Computed values

At the r2SCAN level, CsCuZrTe3 (Cmcm) shows a ρ of 5.63 g/cc, a formation energy with respect to competing phases of -28 meV/atom and a cohesion energy of 3.83 eV/atom. According to r2SCAN, GaAl4P5 (P21) has a magnetic moment per atom of 0.00 μB per atom. According to r²SCAN, against HSE06's band edges, the Va_O defect in scandium aluminate (ScAlO3) (C2/m) has an EC − ED of the O vacancy of 2.68 eV. At the HSE06+D3 level, CdSiN2 (Pna21) shows a magnetic moment per atom of 0.00 μB per atom.